DFT results

single Ru adatom on Ru(0001) with 1/4 ML of adsorbed I by r²SCAN+rVV10 (remark: functionals disagree on its spin; the slab's magnetism may be an artefact; the added element's arrangement is assumed) -> distance to the nearest Ru atom (at the easiest hop's saddle) 2.43 Å, height above the clean surface's outermost atom (at the easiest hop's saddle) -0.26 Å, Bader charge (at the easiest hop's saddle) 0.15 e, magnitude of its Hirshfeld spin moment (at the easiest hop's saddle) 1.86 μB